Computed values

DFT (r2SCAN) predicts that hexagonal W2Fe3Si [P63/mmc] has a net magnetic moment μ of 1.22 μB/atom. DFT (r2SCAN) gives orthorhombic TiPt2 [Immm] a net magnetic moment μ of 0.00 μB/atom. DFT (r2SCAN) gives tetragonal NaI3O8 [P-4] a net magnetic moment μ of 0.00 μB/atom. r²SCAN+rVV10 predicts that tetragonal Rb2AsCl5 [I4mm] has a net magnetic moment μ of 0.00 μB/atom. DFT (r2SCAN) gives trigonal Sc3Ir2 [P-3m1] a net magnetic moment μ of 0.00 μB/atom. DFT (r2SCAN) gives Heusler Co2TiAl a net magnetic moment μ of 0.00 μB/atom. As measured, it has a saturation moment per atom of 0.175 μB (L2_1). DFT (r2SCAN) gives orthorhombic sodium aluminate (NaAlO2) [Pna21] a net magnetic moment μ of 0.00 μB/atom. DFT (r2SCAN) predicts that Ti5S8 [C2/m] (remark: the magnetic order is undecided) has a net magnetic moment μ of 0.00 μB/atom. r²SCAN+rVV10 predicts that rhombohedral Ac2Ge2Te [R-3m] has a net magnetic moment μ of 0.00 μB/atom. r²SCAN+rVV10 predicts that antiperovskite Sr3SnO [Pm-3m] has a net magnetic moment μ of 0.00 μB/atom. DFT (r2SCAN) predicts that Th2S3-type titanium(III) oxide has a net magnetic moment μ of 0.00 μB/atom. r²SCAN+U gives orthorhombic BaMn2O4 [Pbcm] a net magnetic moment μ of 0.00 μB/atom. r²SCAN+U gives V2Mo2O11 [C2/m] a net magnetic moment μ of 0.00 μB/atom. DFT (r2SCAN) predicts that Cs3IrO4 [I4/mmm] has a net magnetic moment μ of 0.00 μB/atom. r²SCAN+rVV10 predicts that monoclinic ordered SiSe0.5S0.5 [P21/m] has a net magnetic moment μ of 0.00 μB/atom. DFT (r2SCAN) predicts that orthorhombic strontium peroxide (SrO2) [Immm] has a net magnetic moment μ of 0.00 μB/atom. r²SCAN+rVV10 gives phenacite (beryllium silicate) a net magnetic moment μ of 0.00 μB/atom. rev-vdW-DF2 predicts that triclinic diphosphorus tetrachloride (P2Cl4) [P-1] has a net magnetic moment μ of 0.00 μB/atom. r²SCAN+rVV10 predicts that orthorhombic Al2Te2Se [Imm2] has a net magnetic moment μ of 0.00 μB/atom. DFT (r2SCAN) gives hexagonal ScCuSn [P63mc] a net magnetic moment μ of 0.00 μB/atom. r²SCAN+rVV10 gives cubic Sb4SiSe8 [F-43m] a net magnetic moment μ of 0.00 μB/atom. DFT (r2SCAN) predicts that half-Heusler TiNiSb has a net magnetic moment μ of 0.00 μB/atom. DFT (r2SCAN) gives orthorhombic LiLaNi [Pnma] a net magnetic moment μ of 0.00 μB/atom. r²SCAN+U+rVV10 gives monoclinic Sr4V4O11 [Pm] a net magnetic moment μ of 0.00 μB/atom.